Simulation summary

With DFT-r2SCAN, we obtain for Ga substituting for Al in LaZn2Al2 in I4/mmm (1 in 10) a lattice constant a of 4.247 Å, a unit-cell edge length c of 10.93 Å, an average distance from the dopant site to its 4 nearest neighbors of 2.587 Å and a volumetric strain based on volume per atom of -0.157 %.
Calculations on cubic TaGe in No. 198 with DFT-PBEsol yield a density of states within about 0.4 eV of the Fermi energy of 0.379 states/eV per atom.